Q: What does RPBE//rev-vdW-DF2 give for Rh(hfac)(CO)$_{2}$* → Rh(hfac)(CO)* + CO* on Rh(211) + 5.6 O/nm² (1.78 nm² cell, hfac: hexafluoroacetylacetonate) (remark: the reactant is unbound in this method, so this means little)?
A: The activation barrier from the adsorbed reactant is 0.19 eV.